According to rVV10, Mg<sub>2</sub>MnIBr<sub>5</sub> (Cm) (spins alternating (110) planes) has an average volume per atom of 28.3 Å³/atom.
At the r2SCAN meta-GGA level, LaPt<sub>2</sub>Ga<sub>2</sub> (P4/nmm) shows a density of states within about 0.2 eV of the Fermi energy of 0.698 states/eV per atom.